DFT results

At the r2SCAN+rVV10 level, L12 Rh3Nb (+3% biaxial strain in the (110) plane) shows an electronic density of states near the Fermi level (within about 0.2 eV) of 0.572 states/eV per atom and a mean Fermi speed of 5.132 10⁵ m/s. At the MACE-MPA-0 (machine-learned potential) level, CoPd7 (space group Fm-3m, no. 225) shows an enthalpy of formation of 0.0 eV/atom.